Calculated properties

With r²SCAN, we obtain for V_O–H complex near the a-SiO2/a-InGaZnO4 interface, model 2 (0.5 Å into the amorphous SiO2 from interface 2) (remark: one site in one model; includes a wider rearrangement of the stack; not checked against measurements) a binding energy (positive if bound) relative to interstitial H 5.0 Å into the amorphous SiO2, Fermi level at the CBM of amorphous InGaZnO4 of 1.12 eV.